DFT results

Formula; Symmetry; System; Theory; Result
titanium manganese telluride (TiMnTe₄); P3̄m1, trigonal; [112̄0]–[0001] shear strain: +1.5%; LDA; "density of electronic states g(E) within roughly 0.2 eV on either side of the Fermi level 0.605 states/eV per atom; spin polarization near the Fermi level -9.73 %; maximum local spin moment 3.229 Bohr magnetons; E(ε) − E(0) 0.324 meV per atom; shearing stress 0.291 GPa"
intermetallic ScHf₃Nb₂; P6̄2m, hexagonal; with the lattice vectors of ScHf₃Zr₂; HSE06; density of electronic states g(E) within roughly 0.2 eV on either side of the Fermi level 0.937 states/eV per atom
In₂BAlAs₄; R3m, rhombohedral; -; TASK; density of electronic states g(E) within roughly 0.2 eV on either side of the Fermi level 0.031 states/eV per atom
W₂V₂Si₃Ge; Pm, monoclinic; -; r2SCAN+SOC; density of electronic states g(E) within roughly 0.2 eV on either side of the Fermi level 0.548 states/eV per atom